crystal	symmetry	method	percentage fall in electron velocity from its maximum on doubling the field [%]	electron peak velocity v$_{peak}$ [10⁷ cm/s]	applied field needed to bring electrons to 90% of their highest drift velocity [kV/cm]	Monte Carlo electron mobility along the field [cm²/(V s)]	field E$_{peak}$ of maximum electron drift velocity [kV/cm]	average carrier energy for electrons under a 100 kV/cm applied field [eV]
AlSiSe$_{3}$	P$\bar{3}$1m	ensemble Monte Carlo (on r2SCAN's valleys corrected by HSE06)	32	1.46	28	670	38	0.364